Simulation summary

ferroelectric LiNbO3 (space group R3c), Zn on Li's site
functional: DD-RSH-CAM
nearest-neighbour distance dNN of Zn (neighbour: O), charge +1: 2.03 Å
Zn dopant offset from the lattice site at q = +1: 0.02 Å
nearest-neighbour distance dNN of Zn (neighbour: O), charge 0: 2.04 Å
Zn dopant offset from the lattice site at q = 0: 0.03 Å

monoclinic gallium oxide, Ga-site Zn (Zn_Ga), on the 4i site with 4 O neighbours at a mean 1.85 Å
functional: DD-RSH-CAM
nearest-neighbour distance dNN of Zn (neighbour: O), charge +1: 1.85 Å
Zn dopant offset from the lattice site at q = +1: 0.24 Å
nearest-neighbour distance dNN of Zn (neighbour: O), charge 0: 1.89 Å
Zn dopant offset from the lattice site at q = 0: 0.16 Å
nearest-neighbour distance dNN of Zn (neighbour: O), charge -1: 1.92 Å
Zn dopant offset from the lattice site at q = -1: 0.01 Å